According to PET-OMat-S (machine-learned potential), Mg₄NiRhRu₂Sb₄ (#23) has an E_f of -0.35 eV per atom.
According to SCAN, the strontium calcium telluride SrCa₂Te₃ (#164) has an E_f of -1.87 eV per atom.
According to MS1, Cr4GaTe4Se4 (F-43m) (remark: doubtful: the run may have ended in a false, metastable or unconverged electronic or spin state) has an atomic volume of 21.7 Å3/atom.
According to MACE-MPA-0 (machine-learned potential), the magnesium hafnium oxide MgHfO₃ (#99) (remark: doubtful: it relaxed to a cell whose proportions differ from the given one's by over 8%) has a second-order elastic constant C11 of 153.5 GPa, a second-order elastic constant C12 of 30.92 GPa, a second-order elastic constant C13 of 43.96 GPa, a second-order elastic constant C33 of 76.16 GPa and a second-order elastic constant C44 of -53.17 GPa.
According to PBEsol, Ti5TaSb2 (P-4m2) (+1% uniaxial strain along [001]) has an E_strain of 0.976 meV atom⁻¹ and an axial stress under uniaxial loading (tensile positive) of 1.842 GPa.
According to r2SCAN, the lead lanthanum telluride PbLa₃Te₄ (#65) has a N(E) within ~0.2 eV of EF of 0.732 states/eV per atom.
According to PBEsol, InO (P41212) has an absorption edge at α = 10 μm⁻¹ of 2.659 eV, a reflectance at 589 nm of 18.66 %, a refractive index at 589 nm of 2.521, a 589 nm extinction coefficient of 0.000, a refractive index at 193 nm of 1.264 and a 193 nm extinction coefficient of 1.246.
At the PET-OMAD-S (machine-learned potential) level, Ag₃Se₄Te (#12) shows a K0 of 59 GPa.